First-principles data

## orthorhombic CoRuPS in Pmn2$_1$, #31
r2SCAN meta-GGA results
rigidity modulus: 67 GPa
modulus of elasticity: 174 GPa

## tetragonal copper(II) metaborate in P4$_2$/mnm, #136
r2SCAN+U results
rigidity modulus: 83 GPa
modulus of elasticity: 221 GPa